Calculated properties

1. Pd7AlGe2 [I4/mmm]: PET-MAD-S 1.6 (machine-learned potential) (remark: without LO-TO splitting) highest optical phonon frequency at Γ 246 cm⁻¹
2. Sc3Hf3MnBi2 [P-62m], neutral vacancy on the bismuth sublattice, supercell size: 27 atoms, reference: pure elements: mBEEF (remark: doubtful: it includes the strain energy of another functional's geometry) defect formation energy 3.10 eV
3. Sr3Ca2Sb3 [P6_3/mcm], neutral vacancy on the antimony sublattice, 32-atom supercell: r2SCAN electronic DOS in a window of about ±0.4 eV centered on the Fermi energy 0.367 states/eV per atom
4. Zr4Cu3 [I4/mmm]: PBEsol C33 166.7 GPa, C44 67.40 GPa, isotropic Poisson ratio (VRH) 0.322, polycrystalline P-wave velocity 5.029 km/s, polycrystalline shear wave velocity 2.578 km/s, elastic-constant Debye temperature TD 330.2 K
5. Y2C electride, (11-20) slab, 5.3 Å thin film: HSE06 calculated electronic band gap 0.00 eV; vs lab value: bulk Y2C (R-3m): band gap 0 eV (metallic, no gap)
6. Bi3SbS6, (110) film, about 8 Å thick (on the ordered crystal's own axes), with Te for the outermost S: HSE06 calculated electronic band gap 0.94 eV
7. Rb4PtAs2 [R-3m], (11-20) slab, 8.7 Å thin film: r2SCAN electronic DOS in a window of about ±0.2 eV centered on the Fermi energy 0.997 states/eV per atom
8. SrMgGa4 [P-6m2]: PBEsol mean atomic volume 20.6 Å³/atom
9. CsPb2F5 [I4/mmm], (100) slab, 11.8 Å thin film: SevenNet-l3i5 (machine-learned potential) (remark: doubtful: the cell's symmetry or starting geometry may have kept it from a lower structure) surface formation energy 0.22 J m-2
10. Sn2SSe3 [Cm], 2D sheet, 1-layer: HSE06+BSE EB of the lowest-lying direct exciton 0.665 eV
11. CaRhBi2 [P4/nmm], cadmium at the bismuth position (8-fold site), 1 out of 16: r2SCAN a-axis lattice constant 4.544 Å, c-axis length 9.896 Å, mean distance between the dopant and its 8 nearest neighbours 3.317 Å, relative change in mean atomic volume -1.108 %
12. CoAgAl2 [Fm-3m], (110) slab, 8.5 Å thin film: r2SCAN mean nearest-neighbour distance 2.513 Å, geometric slab thickness excluding atomic radii 6.990 Å, min. internuclear distance 2.387 Å
13. RbCO [Fmmm]: HSE06 calculated electronic band gap 3.39 eV
14. Na3Ag3Mn3Te5S [Cm], close pair: PBEsol+DMFT (remark: not the ground state) largest screened d-shell local moment in the paramagnetic phase 4.831 μB, largest instantaneous d-shell magnetic moment 4.849 μB
15. Ti6BP2 [P-62m], neutral hydrogen interstitial defect, supercell size: 27 atoms, reference: pure elements: r2SCAN+D3(BJ)-ATM defect formation energy -0.20 eV
16. MoO3 [Pnna], nitrogen at the oxygen position (next to 2 Mo), 1 out of 24: PBEsol net spin magnetisation per cell 1 μB, largest local magnetic moment (spin contribution) 0.525 μB
17. FrNa2Li3P2 [R-3m]: PBEsol hole conductivity effective mass (directional harmonic mean) 0.753 m0
18. K5AuCl4 [C2/m], (010) slab, 4.4 Å thin film: HSE06 mean nearest-neighbour distance 3.006 Å, geometric slab thickness excluding atomic radii 3.395 Å, min. internuclear distance 2.972 Å
19. TaAu4 [I4/mmm], (110) slab, 4.1 Å thin film: PBEsol surface formation energy 1.59 J m-2
20. Sc4CNO2 [I4/mmm]: HSE06 electronic DOS in a window of about ±0.4 eV centered on the Fermi energy 0.166 states/eV per atom
21. MgAlInSnO6 [R3]: PBEsol C44 74.92 GPa, maximum phonon frequency at Γ (simulation cell) 646.2 cm⁻¹, enthalpy of mixing ΔH_mix from the R3 end members MgIn2SnO6 and MgAl2SnO6 11.34 meV atom⁻¹, isotropic Poisson ratio (VRH) 0.295, polycrystalline P-wave velocity 7.087 km/s, polycrystalline shear wave velocity 3.822 km/s
22. Nb4Rh [R-3m], (11-20) surface, 9.1 Å film: r2SCAN-L electronic DOS in a window of about ±0.2 eV centered on the Fermi energy 1.070 states/eV per atom
23. Zr5NbC6 [C2/m]: HSE06 calculated electronic band gap 0.00 eV
24. Na3Ca2TaO6 [Fddd], (001) slab, 4.9 Å thin film: PBEsol E_vac − E_CBM 1.26 eV